When Sr3AsP2 [P-62m] is calculated with HSE06, the E_f is -1.17 eV atom⁻¹.
We ran PBEsol on the SrAg2Au(103) surface [I4/mmm] and found that its vacuum work function is 3.08 eV.